DFT results

[optB88-vdW on rev-vdW-DF2 geometries] bare α-Al2O3(0001), ordered monolayer of the sulfonic acid C10H5F17O3S (R-SO3H → RSO3* + H*, R = 1H,1H,2H,2H-perfluorodecyl, H* on a surface anion), 2.56 molecules per nm², 1 per cell (remark: this kind of calculation missed its lab check; such changes were mostly too negative): coating-induced vacuum level shift without band bending = 0.24 eV
[r2SCAN+rVV10 on rev-vdW-DF2 geometries] pristine (110) facet of Mo, ordered monolayer of the phosphonic acid C11H23O3P (R-PO(OH)2 → RPO3H* + ½ H2, R = undec-10-enyl), 4.77 molecules/nm², 1 per cell (remark: this kind of calculation missed its lab check; such changes were mostly too negative): coating-induced work function change = -2.43 eV
[r2SCAN+rVV10 on rev-vdW-DF2 geometries] pristine (111) facet of Au, ordered monolayer of the carboxylic acid C13H26O2 (R-COOH → RCOO* + ½ H2, R = dodecyl), 3.92 molecules/nm², 2 per cell (remark: this kind of calculation missed its lab check; such changes were mostly too negative; without the herringbone reconstruction): coating-induced work function change = -0.66 eV
[BEEF-vdW on rev-vdW-DF2 geometries] HfO2(001) (monoclinic, clean surface), ordered monolayer of the thiol C8H18S (R-SH → RS* + H*, R = octyl, H* on a surface anion), 3.79 molecules/nm², 1 per cell (remark: this kind of calculation missed its lab check; such changes were mostly too negative): coating-induced vacuum level shift without band bending = -1.15 eV
[rev-vdW-DF2] bare Cu(111), ordered monolayer of the thiol C12H10S (R-SH → RS* + ½ H2, R = biphenyl-4-yl), 3.64 molecules per nm², 1 per cell (remark: this kind of calculation missed its lab check; without the metal adatoms that real thiolates bind; such changes were mostly too negative): coating-induced work function change = -1.06 eV
[optB88-vdW on rev-vdW-DF2 geometries] WO3(001) (monoclinic, clean surface), ordered monolayer of the thiol C2H6S (R-SH → RS* + H*, R = ethyl, H* on a surface anion), 3.69 molecules/nm², 2 per cell (remark: this kind of calculation missed its lab check; such changes were mostly too negative; protons moved, so the layer isn't quite the equation's product): coating-induced vacuum level shift without band bending = -1.96 eV
[BEEF-vdW on rev-vdW-DF2 geometries] pristine (0001) facet of Ru, ordered monolayer of the carboxylic acid C7H6O2 (R-COOH → RCOO* + ½ H2, R = phenyl), 3.97 molecules/nm², 2 per cell (remark: this kind of calculation missed its lab check; such changes were mostly too negative): coating-induced work function change = -1.49 eV
[optB88-vdW on rev-vdW-DF2 geometries] bare (101) surface of anatase TiO2, ordered monolayer of the carboxylic acid C13H10O2 (R-COOH → RCOO* + H*, R = biphenyl-4-yl, H* on a surface anion), 2.58 molecules/nm², 1 per cell (remark: this kind of calculation missed its lab check; such changes were mostly too negative): coating-induced vacuum level shift without band bending = -1.35 eV
[rev-vdW-DF2] unmodified TiN (100) surface, ordered monolayer of the phosphonic acid C6H7O3P (R-PO(OH)2 → RPO3* + H2, R = phenyl), 3.2 molecules/nm², 2 per cell (remark: this kind of calculation missed its lab check; such changes were mostly too negative): coating-induced work function change = 0.57 eV
[BEEF-vdW on rev-vdW-DF2 geometries] pristine (0001) facet of Co, ordered monolayer of the carboxylic acid C12H24O2 (R-COOH → RCOO* + ½ H2, R = undecyl), 5.44 molecules/nm², 2 per cell (remark: this kind of calculation missed its lab check; such changes were mostly too negative): coating-induced work function change = -1.40 eV
[rev-vdW-DF2] ZrO2(-111) (monoclinic, clean surface), ordered monolayer of the phosphonic acid C11H25O3P (R-PO(OH)2 → RPO3H* + H*, R = undecyl, H* on a surface anion), 2.25 molecules/nm², 1 per cell (remark: this kind of calculation missed its lab check; such changes were mostly too negative; protons moved, so the layer isn't quite the equation's product): coating-induced vacuum level shift without band bending = -1.08 eV
[rev-vdW-DF2] β-Si3N4(0001) with 6.0 OH and 6.0 NH per nm², ordered monolayer of the silanetriol C12H28O3Si (O-H* + R-Si(OH)3 → O-Si(OH)2R* + H2O, R = dodecyl), 2 molecules per nm², 1 per cell (remark: this kind of calculation missed its lab check; such changes were mostly too negative; the silanes aren't cross-linked): coating-induced vacuum level shift without band bending = -1.42 eV
[BEEF-vdW on rev-vdW-DF2 geometries] bare W(110), ordered monolayer of the phosphonic acid C12H27O3P (R-PO(OH)2 → RPO3H* + ½ H2, R = dodecyl), 4.72 molecules per nm², 1 per cell (remark: this kind of calculation missed its lab check; such changes were mostly too negative): coating-induced work function change = -3.01 eV
[optB88-vdW on rev-vdW-DF2 geometries] pristine (111) facet of Ir, ordered monolayer of the thiol C8H18S (R-SH → RS* + ½ H2, R = octyl), 3.93 molecules/nm², 1 per cell (remark: this kind of calculation missed its lab check; such changes were mostly too negative; noisy by about 0.05 eV): coating-induced work function change = -1.95 eV
[r2SCAN+rVV10 on rev-vdW-DF2 geometries] bare wurtzite ZnO(10-10), ordered monolayer of the thiol C10H5F17S (R-SH → RS* + H*, R = 1H,1H,2H,2H-perfluorodecyl, H* on a surface anion), 2.39 molecules/nm², 2 per cell (remark: this kind of calculation missed its lab check; such changes were mostly too negative): coating-induced vacuum level shift without band bending = -0.21 eV
[r2SCAN+rVV10 on rev-vdW-DF2 geometries] Si(100)-(2×1), with one H on each dimer atom, ordered monolayer of the alkene C8H8 (Si-H* + R-CH=CH2 → Si-CH2CH2R*, R = phenyl), 3.38 molecules per nm², 2 per cell (remark: this kind of calculation missed its lab check; such changes were mostly too negative): coating-induced vacuum level shift without band bending = -0.47 eV
[BEEF-vdW on rev-vdW-DF2 geometries] pristine (110) facet of Ta, ordered monolayer of the thiol C10H5F17S (R-SH → RS* + ½ H2, R = 1H,1H,2H,2H-perfluorodecyl), 3.72 molecules/nm², 2 per cell (remark: this kind of calculation missed its lab check; such changes were mostly too negative): coating-induced work function change = -0.09 eV
[optB88-vdW on rev-vdW-DF2 geometries] pristine (111) facet of Ag, ordered monolayer of the thiol C10H5F17S (R-SH → RS* + ½ H2, R = 1H,1H,2H,2H-perfluorodecyl), 3.47 molecules/nm², 1 per cell (remark: this kind of calculation missed its lab check; without the metal adatoms that real thiolates bind; such changes were mostly too negative; noisy by about 0.05 eV): coating-induced work function change = 1.06 eV
[BEEF-vdW on rev-vdW-DF2 geometries] bare Rh(111), ordered monolayer of the thiol C12H26S (R-SH → RS* + ½ H2, R = dodecyl), 4.02 molecules per nm², 1 per cell (remark: this kind of calculation missed its lab check; such changes were mostly too negative): coating-induced work function change = -1.44 eV
[BEEF-vdW on rev-vdW-DF2 geometries] unmodified Cu2O (111) surface, ordered monolayer of the phosphonic acid C12H24F3O3P (R-PO(OH)2 → RPO3H* + H*, R = 12,12,12-trifluorododecyl, H* on a surface anion), 3.23 molecules/nm², 1 per cell (remark: this kind of calculation missed its lab check; such changes were mostly too negative; a non-stoichiometric surface may be more stable; includes a rearrangement of the surface): coating-induced vacuum level shift without band bending = 0.15 eV
[BEEF-vdW on rev-vdW-DF2 geometries] α-cristobalite SiO2(101) with 4.9 single silanols per nm², ordered monolayer of the silanetriol C12H28O3Si (O-H* + R-Si(OH)3 → O-Si(OH)2R* + H2O, R = dodecyl), 2.45 molecules per nm², 1 per cell (remark: this kind of calculation missed its lab check; such changes were mostly too negative; the silanes aren't cross-linked): coating-induced vacuum level shift without band bending = 0.21 eV